Compound, Case, Method, Remark, Result
InGaZnO4 in the amorphous state, "O atom (bonded to 2 In, 1 Ga and 1 Zn; 2.65 Å from the defect) at interstitial H (charge +1; as a hydroxyl; nearest metals Zn at 2.5 Å, Zn at 2.5 Å, In at 2.6 Å, In at 2.8 Å and In at 3.1 Å)", HSE06 on r²SCAN geometries, such values missed their lab check; a learned potential made the glass; includes a lasting rearrangement of the glass, C_Q (e²qQ/h) of ¹⁷O -3.41 MHz
amorphous In-Ga-Zn oxide (In:Ga:Zn = 2:1:2), "O atom (bonded to 3 In and 1 Zn; 2.61 Å from the defect) at interstitial H (charge -1; as H on metal; nearest metals Zn at 1.7 Å, Zn at 1.7 Å, In at 2.7 Å, In at 3.2 Å and Zn at 3.4 Å)", LAK on r²SCAN geometries, such values missed their lab check; a learned potential made the glass; usually not the lowest form at this charge, C_Q (e²qQ/h) of ¹⁷O -2.21 MHz
a-In–Ga–Zn–O with cation ratio In:Ga:Zn = 3:1:2, "O atom (bonded to 2 In, 1 Ga and 1 Zn; 3.43 Å from the defect) at an O vacancy (charge 0; the missing O was bonded to 3 In; nearest metals In at 1.3 Å, In at 1.9 Å, In at 2.6 Å, In at 3.6 Å and Zn at 3.8 Å)", r2SCAN, such values missed their lab check; a learned potential made the glass, C_Q (e²qQ/h) of ¹⁷O -3.85 MHz; quadrupolar asymmetry 0.74
a-In–Ga–Zn–O with cation ratio In:Ga:Zn = 4:2:3, "O atom (neighbours In at 2.01 Å (which has 5 O), In at 2.12 Å (6 O), In at 2.20 Å (5 O); 2.64 Å from the defect) at an O vacancy holding one H (charge -1; as H on metal; the missing O was bonded to 2 In and 1 Ga; nearest metals In at 1.9 Å, In at 2.1 Å, Ga at 2.9 Å, In at 3.1 Å and Ga at 3.2 Å)", HSE06 on r²SCAN geometries, "such values missed their lab check; a learned potential made the glass; it may ionize in a larger cell; metals trap two of the electrons, and in HSE06 such forms are almost never as stable as charge +1; includes a lasting rearrangement of the glass", C_Q (e²qQ/h) of ¹⁷O 5.69 MHz; quadrupolar asymmetry 0.55
In2O3 in the amorphous state, "O atom (bonded to 3 In; 3.08 Å from the defect) at an O vacancy holding one H (charge +1; as H on metal; the missing O was bonded to 3 In; nearest metals In at 2.0 Å, In at 2.2 Å, In at 2.5 Å, In at 3.2 Å and In at 3.7 Å)", HSE06 on r²SCAN geometries, such values missed their lab check; a learned potential made the glass, C_Q (e²qQ/h) of ¹⁷O 5.66 MHz
amorphous indium gallium oxide with an atomic In:Ga ratio of 3:1, "O atom (bonded to 4 In; 2.88 Å from the defect) at an O vacancy holding one H (charge +1; as H on metal; the missing O was bonded to 3 In and 1 Ga; nearest metals Ga at 1.8 Å, In at 2.3 Å, In at 2.4 Å, In at 2.8 Å and In at 3.7 Å)", HSE06 on r²SCAN geometries, such values missed their lab check; a learned potential made the glass, C_Q (e²qQ/h) of ¹⁷O -2.71 MHz
a-In–Ga–Zn–O with cation ratio In:Ga:Zn = 2:1:1, "O atom (bonded to 2 In and 2 Zn at 2.03 to 2.25 Å), no defects, quench #4", HSE06 on r²SCAN geometries, such values missed their lab check; a learned potential made the glass, C_Q (e²qQ/h) of ¹⁷O 3.20 MHz
amorphous gallium zinc oxide with an atomic Ga:Zn ratio of 1:2, "O atom (bonded to 2 Ga and 1 Zn; 2.66 Å from the defect) at interstitial H (charge -1; as H on metal; nearest metals Ga at 1.6 Å, Zn at 1.8 Å, Zn at 2.8 Å, Ga at 2.9 Å and Ga at 2.9 Å)", HSE06 on r²SCAN geometries, such values missed their lab check; a learned potential made the glass; usually not the lowest form at this charge, C_Q (e²qQ/h) of ¹⁷O 5.71 MHz
amorphous indium gallium oxide with an atomic In:Ga ratio of 1:1, "O atom (bonded to 1 In and 2 Ga; 3.88 Å from the defect) at interstitial H (charge +1; as a hydroxyl; nearest metals Ga at 2.4 Å, In at 2.7 Å, Ga at 2.8 Å, In at 2.9 Å and In at 3.1 Å)", r2SCAN, such values missed their lab check; a learned potential made the glass; includes a lasting rearrangement of the glass, C_Q (e²qQ/h) of ¹⁷O 6.18 MHz; quadrupolar asymmetry 0.61
a-In–Ga–Zn–O with cation ratio In:Ga:Zn = 2:2:1, "O atom (bonded to 1 In and 2 Ga at 1.81 to 2.07 Å), no defects, quench #1", r2SCAN, such values missed their lab check; a learned potential made the glass, C_Q (e²qQ/h) of ¹⁷O 5.67 MHz; quadrupolar asymmetry 0.47
amorphous In-Ga-Zn oxide (In:Ga:Zn = 5:1:3), "O atom (bonded to 3 In and 1 Zn; 2.95 Å from the defect) at interstitial H (charge -1; as a hydroxyl; nearest metals Zn at 2.4 Å, Zn at 2.4 Å, In at 2.7 Å, In at 2.7 Å and Ga at 2.7 Å)", HSE06 on r²SCAN geometries, "such values missed their lab check; a learned potential made the glass; it may ionize in a larger cell; metals trap two of the electrons, and in HSE06 such forms are almost never as stable as charge +1; the sign means little, as η is near 1", C_Q (e²qQ/h) of ¹⁷O -1.45 MHz
a-In–Ga–Zn–O with cation ratio In:Ga:Zn = 2:3:1, "O atom (bonded to 3 Ga; 3.57 Å from the defect) at an O vacancy holding one H (charge -1; as H on metal; the missing O was bonded to 2 In and 1 Ga; nearest metals Ga at 1.8 Å, In at 2.2 Å, In at 2.2 Å, Ga at 3.4 Å and In at 3.5 Å)", r2SCAN, "such values missed their lab check; a learned potential made the glass; it may ionize in a larger cell; metals trap two of the electrons, and in HSE06 such forms are almost never as stable as charge +1; includes a lasting rearrangement of the glass", C_Q (e²qQ/h) of ¹⁷O 5.49 MHz; quadrupolar asymmetry 0.28
amorphous indium zinc oxide with an atomic In:Zn ratio of 1:1, "O atom (bonded to 4 In; 3.49 Å from the defect) at interstitial H (charge -1; as H on metal; nearest metals In at 1.8 Å, Zn at 2.3 Å, Zn at 2.6 Å, Zn at 2.7 Å and In at 3.2 Å)", LAK on r²SCAN geometries, "such values missed their lab check; a learned potential made the glass; usually not the lowest form at this charge; the sign means little, as η is near 1", C_Q (e²qQ/h) of ¹⁷O 1.00 MHz